First-principles data

Q: What does r2SCAN give for fluorite PtAl2(110) with a flat, clean surface (surface unit cell of area 148 Å²) (remark: not checked against measurements)?
A: The fraction of reflected electrons with conserved in-plane wavevector is 1 and the interband reflection probability of electrons is 0.18.